{"formula": "Mo6 Nb5 Ti1", "sg": "Immm", "xc": "DFT-r2SCAN", "perceptual lightness L*": 79, "CIE a*": 2, "colour coordinate b*": -1, "chroma C*": 2}
{"formula": "fcc Sn", "xc": "DFT-r2SCAN", "perceptual lightness L*": 94, "CIE a*": -4, "colour coordinate b*": 1, "chroma C*": 4}
{"formula": "La5Ni6", "sg": "Cmmm", "xc": "DFT-r2SCAN", "perceptual lightness L*": 81, "CIE a*": 0.00, "colour coordinate b*": 4, "chroma C*": 4}
{"formula": "Au1 Pt2 Sc5", "sg": "Pbam", "xc": "DFT-r2SCAN", "perceptual lightness L*": 73, "CIE a*": 2, "colour coordinate b*": 10, "chroma C*": 11}
{"formula": "Ta5RuPt4", "sg": "P4/mmm", "xc": "DFT-r2SCAN", "perceptual lightness L*": 81, "CIE a*": -1, "colour coordinate b*": 4, "chroma C*": 4}
{"formula": "C1 P3 S4 Sc8", "sg": "R-3m", "xc": "DFT-r2SCAN", "perceptual lightness L*": 63, "CIE a*": -3, "colour coordinate b*": -4, "chroma C*": 5}
{"formula": "La2 Ni3", "sg": "Cmce", "xc": "DFT-r2SCAN", "perceptual lightness L*": 81, "CIE a*": 1, "colour coordinate b*": 3, "chroma C*": 3}
{"formula": "BaSrAgGe3", "sg": "Fmmm", "xc": "DFT-r2SCAN", "perceptual lightness L*": 72, "CIE a*": -1, "colour coordinate b*": -1, "chroma C*": 2}
{"formula": "In1 Se6 Ta3", "sg": "P6_3/mcm", "xc": "r2SCAN+rVV10", "perceptual lightness L*": 64, "CIE a*": -2, "colour coordinate b*": -2, "chroma C*": 3}
{"formula": "Ge3 La2 Ni4 Sn1", "sg": "P-4m2", "xc": "DFT-r2SCAN", "perceptual lightness L*": 73, "CIE a*": 1, "colour coordinate b*": 7, "chroma C*": 7}
{"formula": "YCo2Sb2", "sg": "P4/nmm", "xc": "DFT-r2SCAN", "perceptual lightness L*": 71, "CIE a*": 4, "colour coordinate b*": 2, "chroma C*": 4}
{"formula": "PdInTe4", "sg": "C2/m", "xc": "r2SCAN+rVV10", "perceptual lightness L*": 84, "CIE a*": 2, "colour coordinate b*": 4, "chroma C*": 5}